Calculated properties

HSE06 predicts that an In atom occupying an Ir lattice site (In_{Ir}) (4-fold site) in lanthanum iridium silver antimonide (La2Ir3AgSb4) (P-4m2) (site fraction 1/12) (remark: doubtful: it includes the strain energy of another functional's geometry) has a substitution energy of 0.17 eV. PBEsol gives an I atom occupying a Te lattice site (I_{Te}) in AgCuGa2Se2Te2 (C2) (site fraction 1/10) (remark: doubtful) a substitution energy of 0.39 eV. SevenNet-0 (machine-learned potential) gives an In atom occupying an Al lattice site (In_{Al}) in WFe2Al intermetallic (P4/mmm) (site fraction 1/8) a substitution energy of 1.71 eV. WC gives a Zr atom occupying a Ga lattice site (Zr_{Ga}) in Cr2GaC MAX phase (P6_3/mmc) (site fraction 1/8) (remark: doubtful: it includes the strain energy of another functional's geometry) a substitution energy of -0.21 eV. HSE06 gives a Bi atom occupying a Sb lattice site (Bi_{Sb}) in platinum tin antimonide (Pt5SnSb) (P4/mmm) (site fraction 1/4) (remark: doubtful: it includes the strain energy of another functional's geometry) a substitution energy of 1.10 eV. PBEsol gives a Cr atom occupying a vanadium lattice site (Cr_{V}) in vanadium tungsten tantalum carbide (VWTaC3) (P3m1) (site fraction 1/4) a substitution energy of 1.29 eV. AM05 gives an In atom occupying a Ga lattice site (In_{Ga}) (site 2 of 3) in Ca2Au3Ga4Al intermetallic (C222) (site fraction 1/12) (remark: doubtful: it includes the strain energy of another functional's geometry) a substitution energy of 0.28 eV. HSE06 predicts that a Zr atom occupying a Ta lattice site (Zr_{Ta}) in TaW4Mo intermetallic (P2_1/m) (site fraction 1/4) has a substitution energy of 0.86 eV. HSE06 predicts that a Ta atom occupying a Mo lattice site (Ta_{Mo}) (site 1 of 2) in strontium calcium molybdenum oxide (SrCaMo2O8) (I-4m2) (site fraction 1/8) has a substitution energy of 0.69 eV. SevenNet-l3i5 (machine-learned potential) gives a La atom occupying a Sr lattice site (La_{Sr}) in SrSnSeTe (Pmm2) (site fraction 1/8) a substitution energy of -0.25 eV. MACE-MPA-0 (machine-learned potential) gives a Cd atom occupying a Bi lattice site (Cd_{Bi}) in Sc4GeCBi (P2_1/m) (site fraction 1/4) a substitution energy of 1.50 eV. r2SCAN predicts that Ta substituting for Hf in HfGe2 (C2/c) (1 in 10) has a substitution energy of 1.53 eV. SOGGA gives an Os atom occupying a Ru lattice site (Os_{Ru}) in FeSi-type RuGe (site fraction 1/16) (remark: doubtful: it includes the strain energy of another functional's geometry) a substitution energy of 0.74 eV. r²SCAN+D4 gives a Be atom occupying an In lattice site (Be_{In}) in silver indium selenide (AgInSe2) (R-3m) (site fraction 1/7) a substitution energy of 1.02 eV. HSE06+D3(BJ) gives a Te atom occupying a Se lattice site (Te_{Se}) (site 4 of 5) in Mo3VS3Se5 (P3m1) (site fraction 1/15) (remark: doubtful: it includes the strain energy of another functional's geometry) a substitution energy of 0.83 eV. HSE06 predicts that substitutional vanadium (14-fold site) in δ-Cr (site fraction 1/32) has a substitution energy of -0.20 eV. HSE06 predicts that an Ag atom occupying a Ta lattice site (Ag_{Ta}) in double perovskite Sr2AlTaO6 (site fraction 1/4) (remark: doubtful: it includes the strain energy of another functional's geometry) has a substitution energy of 14.72 eV. r²SCAN+SOC gives Mo substituting for Hf in Hf2S (P-3m1) (1 in 18) (remark: doubtful: it includes the strain energy of another functional's geometry) a substitution energy of 2.32 eV. r²SCAN+SOC gives a Hf atom occupying an Y lattice site (Hf_{Y}) (next to 2 Pt, 1 S and 3 Se) in Y4PtSe2S (P2/m) (site fraction 1/16) (remark: doubtful: it includes the strain energy of another functional's geometry) a substitution energy of 1.42 eV. HSE06 predicts that Cl substituting for O in La5Sn3O (Fmmm) (1 in 4) (remark: doubtful: it includes the strain energy of another functional's geometry) has a substitution energy of 3.49 eV. r2SCAN predicts that a F atom occupying an O lattice site (F_{O}) (site 11 of 14) in La2Si2O7 (P1) (site fraction 1/28) has a substitution energy of 2.35 eV. vdW-DF2 predicts that Mo substituting for Ta in MgSc2TaN4 (P2/m) (1 in 4) has a substitution energy of 1.77 eV. PBEsol predicts that Ni substituting for Co (12-fold site) in CrCo5As (P4/mmm) (1 in 20) has a substitution energy of -0.02 eV. SG4 predicts that a Sb atom occupying a S lattice site (Sb_{S}) (site 3 of 3) in rubidium silver sulfide (Rb2Ag4S3) (C2/m) (site fraction 1/12) (remark: doubtful: it includes the strain energy of another functional's geometry) has a substitution energy of 1.68 eV. PBEsol gives a Mo atom occupying a Ge lattice site (Mo_{Ge}) (6-fold site) in Ge3N4 (I4_1/amd) (site fraction 1/12) a substitution energy of 1.10 eV. PBEsol predicts that a Mg atom occupying a Zn lattice site (Mg_{Zn}) (site 2 of 3) in Y2AgZn4Al3 intermetallic (C222) (site fraction 1/12) has a substitution energy of 0.65 eV. MACE-MPA-0+D3(BJ) (machine-learned potential) predicts that a P atom occupying an O lattice site (P_{O}) in wurtzite BeO (P6_3mc) (site fraction 1/36) has a substitution energy of 10.36 eV. r²SCAN+SOC gives Mo substituting for Ti (site 2 of 4) in Ti4Cu3Al (P4mm) (1 in 16) (remark: doubtful: it includes the strain energy of another functional's geometry) a substitution energy of 0.96 eV. LDA gives a Rh atom occupying a Sn lattice site (Rh_{Sn}) in L12 Ni3Sn (Pm-3m) (site fraction 1/8) (remark: doubtful: it includes the strain energy of another functional's geometry) a substitution energy of 1.76 eV. PET-OMat-S (machine-learned potential) gives Pd substituting for Si in Hf3Si2 (P4/mbm) (1 in 12) a substitution energy of 1.24 eV. r²SCAN+D3(BJ) predicts that S substituting for Se (site 1 of 2) in Y4ZnSe3 (I4/mmm) (1 in 12) has a substitution energy of -0.51 eV. HSE06 gives a Mo atom occupying a Nb lattice site (Mo_{Nb}) in TiNbWAl9 intermetallic (Cm) (site fraction 1/5) a substitution energy of 0.61 eV.